DFT (r2SCAN) run on Cu3Au-type InPt₃, +1.6% biaxial strain in the (111) plane, other dimensions held (remark: doubtful: it includes the strain energy of another functional's geometry) finished: E(ε) − E(0) = -1.406 meV per atom
PET-OMat-S (machine-learned potential) run on CrPSe₄, isolated sheet, +6% biaxial strain in its plane finished: E(ε) − E(0) = 40.94 meV per atom, average in-plane stress σ2D (+ tensile, − compressive) = 2.532 N/m
DFT-PBE run on Zr₃HfO₈ in P4̄m2, +0.8% biaxial strain in the (001) plane finished: E(ε) − E(0) = 2.283 meV per atom, mean in-plane normal stress in the tension-positive convention = 4.215 GPa
PET-OMAD-S (machine-learned potential) run on ZnMgO₂ in Cm, -0.75% uniaxial strain along [100] finished: E(ε) − E(0) = 0.232 meV per atom, longitudinal stress in uniaxial tension (+) or compression (−) = -0.825 GPa
SevenNet-0 (machine-learned potential) run on Al₅Cu₂NiRh₂ in C2/m, +1.6% uniaxial strain along [010] finished: E(ε) − E(0) = 1.213 meV per atom, longitudinal stress in uniaxial tension (+) or compression (−) = 1.727 GPa
MACE-MPA-0 (machine-learned potential) run on VNaS₂ in C2/m, +3% biaxial strain in the (001) plane finished: E(ε) − E(0) = 6.323 meV per atom, mean in-plane normal stress in the tension-positive convention = 1.827 GPa
SevenNet-l3i5+D3(BJ) (machine-learned potential) run on InSc₄N₅ in I4/mmm, +1.5% biaxial strain in the (001) plane finished: E(ε) − E(0) = 6.405 meV per atom, mean in-plane normal stress in the tension-positive convention = 5.695 GPa
PET-OMAD-S (machine-learned potential) run on SnGe₃S₄ in Pm, +1% uniaxial strain along [100] finished: E(ε) − E(0) = 0.226 meV per atom, longitudinal stress in uniaxial tension (+) or compression (−) = 0.357 GPa
PET-MAD-S 1.6 (machine-learned potential) run on Ta₂VTi₂C₅ in R3̄m, -0.75% biaxial strain in the (0001) plane finished: E(ε) − E(0) = 1.566 meV per atom, mean in-plane normal stress in the tension-positive convention = -3.277 GPa
SevenNet-0 (machine-learned potential) run on L21 AlNi₂Mn, -3% uniaxial strain along [001] finished: E(ε) − E(0) = 0.985 meV per atom, longitudinal stress in uniaxial tension (+) or compression (−) = -1.025 GPa
DFT (r2SCAN) run on Ni₈GeSi₇ in Cm, +1.6% biaxial strain in the (001) plane, other dimensions held (remark: doubtful) finished: E(ε) − E(0) = 7.257 meV per atom
MACE-MPA-0 (machine-learned potential) run on CaPt2Al9 in P6/mmm, +1% biaxial strain in the (0001) plane finished: E(ε) − E(0) = 1.529 meV per atom, mean in-plane normal stress in the tension-positive convention = 1.238 GPa
MACE-MPA-0 (machine-learned potential) run on skutterudite-type NiSb₃, -1.5% biaxial strain in the (110) plane finished: E(ε) − E(0) = 4.846 meV per atom, mean in-plane normal stress in the tension-positive convention = -2.142 GPa
GFN1-xTB (tight binding) run on SnGe₃ in R3m, -1% biaxial strain in the (0001) plane finished: E(ε) − E(0) = 1.907 meV per atom, mean in-plane normal stress in the tension-positive convention = -1.124 GPa
MACE-MPA-0 (machine-learned potential) run on AuCoMg₄Li₂ in R3̄m, -1.2% uniaxial strain along [0001] finished: E(ε) − E(0) = 0.725 meV per atom, longitudinal stress in uniaxial tension (+) or compression (−) = -1.158 GPa
MACE-MPA-0 (machine-learned potential) run on natrite (sodium carbonate), +2.4% biaxial strain in the (001) plane, other dimensions held finished: E(ε) − E(0) = 5.688 meV per atom, mean in-plane normal stress in the tension-positive convention = 2.926 GPa